Calculated properties

Q: What does HSE06 give for the (In_Hf + Sn_Hf) complex in baddeleyite-type HfO2 (charge 0, spin 1/2, about C1 symmetry, nucleus: Hf with 7 O at 2.03 to 2.21 Å, 2.14 Å from the atom with the most spin) (remark: a lower, rearranged state exists; the isotropic part lacks core polarization)?
A: The principal ¹⁷⁷Hf hyperfine value (smallest in size) is -17.4 MHz, the principal ¹⁷⁷Hf hyperfine value (middle in size) is -18.5 MHz and the principal ¹⁷⁷Hf hyperfine value (largest in size) is -20.3 MHz.